Computed values

When Ga5N2PAs2 in R3m is calculated with PET-MAD-S 1.6 (machine-learned potential), the lowest zone-center optical phonon frequency (negative if imaginary) is 50.32 cm-1.
We ran r2SCAN on Ti10B5CSi4 in Pm (+1% uniaxial strain along [100]) and found that its electronic DOS in a window of about ±0.4 eV centered on the Fermi energy is 0.434 states/eV per atom, its strain energy per atom is 0.617 meV per atom and its stress along the uniaxial loading direction (positive for tension) is 1.799 GPa.
We ran BEEF-vdW on Ta2HfSe4 in C2/m (at the lattice parameters of TiTa2Se4) and found that its electronic DOS in a window of about ±0.2 eV centered on the Fermi energy is 0.547 states/eV per atom.
When C6H16CoN10O8 in P-1 (+3.6% biaxial strain parallel to (001), zero out-of-plane strain) is calculated with optPBE-vdW, the magnetization M is 0.07 μB per atom.
When PbGa2Fe5 in I4/mmm is calculated with PBEsol, the enthalpy of formation is 0.15 eV/atom.
We ran HSE06 on HfMnCoSn in F-43m and found that its theoretical bandgap energy is 0.94 eV.
We ran optB88-vdW on Au5Mo in P-62m and found that its theoretical bandgap energy is 0.00 eV.
We ran r2SCAN on Ga4Rh6NbTi in Cmmm and found that its enthalpy of formation is -0.73 eV/atom.
We ran HSE06 on Au2AgCsSe2 in C2/m (-1.6% isotropic strain within the (001) plane) and found that its theoretical bandgap energy is 2.52 eV.
We ran PBEsol on Bi2Mn2Ra in I4/mmm (remark: not the ground state) and found that its electronic DOS in a window of about ±0.2 eV centered on the Fermi energy is 0.914 states/eV per atom, its spin polarisation near the Fermi level is -45.34 %, its largest single-site spin moment (m_max) is 3.753 Bohr magnetons and its local orbital moment on the most magnetic species is 0.089 Bohr magnetons.
When BiNiAu6 in P4/mmm (at the lattice parameters of Pd6NiBi) is calculated with HSE06, the bulk modulus K is 259 GPa.
When BiBaK in F-43m is calculated with CAM-B3LYP, the Voigt-Reuss-Hill Poisson ratio ν_VRH is 0.267, the polycrystalline P-wave velocity is 2.779 km s⁻¹, the aggregate shear-wave velocity V_S is 1.567 km s⁻¹ and the Θ_D (elastic) is 141.8 K.